First-principles data

[DFT-r2SCAN] (110) tetragonal Pd₃Ta₂ surface in I4/mmm, #139, film thickness 6.0 Å: average nearest-neighbor distance = 2.700 Å, film thickness measured between the outermost atomic centers = 4.037 Å, minimum interatomic distance = 2.663 Å
[DFT-PBEsol] (010) monoclinic InCu₃Ag₂ surface in Cm, #8, film thickness 4.6 Å: average nearest-neighbor distance = 2.532 Å, film thickness measured between the outermost atomic centers = 4.122 Å, minimum interatomic distance = 2.414 Å
[r²SCAN+D3(BJ)] monoclinic AgBrCl in Cm, #8, 2D form, layer number N = 1: average nearest-neighbor distance = 2.504 Å, height difference Δz between the highest and lowest atoms = 3.070 Å, cell length a = 3.561 Å, b-axis length = 7.352 Å
[DFT-r2SCAN] (100) tetragonal TaHfSi surface in P4/nmm, #129, film thickness 5.7 Å: average nearest-neighbor distance = 2.686 Å, film thickness measured between the outermost atomic centers = 3.978 Å, minimum interatomic distance = 2.655 Å
[DFT-r2SCAN] (100) tetragonal Mo₈V surface in I4/mmm, #139, film thickness 9.3 Å: average nearest-neighbor distance = 2.573 Å, film thickness measured between the outermost atomic centers = 7.605 Å, minimum interatomic distance = 2.430 Å
[DFT-r2SCAN] (010) orthorhombic Ga₂Ni₂Sr surface in Fddd, #70, film thickness 7.8 Å: average nearest-neighbor distance = 2.490 Å, film thickness measured between the outermost atomic centers = 6.256 Å, minimum interatomic distance = 2.307 Å
[DFT-r2SCAN] (110) tetragonal AlZnTi₂ surface in P4/mmm, #123, film thickness 3.9 Å: average nearest-neighbor distance = 2.647 Å, film thickness measured between the outermost atomic centers = 1.920 Å, minimum interatomic distance = 2.551 Å
[DFT-r2SCAN] (112̄0) rhombohedral In₅N₂As₂Sb surface in R3m, #160, film thickness 6.0 Å: average nearest-neighbor distance = 2.349 Å, film thickness measured between the outermost atomic centers = 5.321 Å, minimum interatomic distance = 2.081 Å